Simulation summary

With DFT-PBE, we obtain for an ultrathin sheet of Sn4S2TeSe an ionization potential of 4.14 eV.
Calculations on a (0001)-oriented hcp Li surface (space group P63/mmc, #194) (film thickness 12.7 Å) with DFT-PBEsol (remark: doubtful: it includes the strain energy of another functional's geometry) yield a specific surface energy of 0.54 J m⁻².